Computed values

According to HSE06, a neutral Ca interstitial in Ca2Ag in Pnma (24-atom cell, Ca-rich) (remark: doubtful: it includes the strain energy of another functional's geometry) has a ΔEf of 1.82 eV.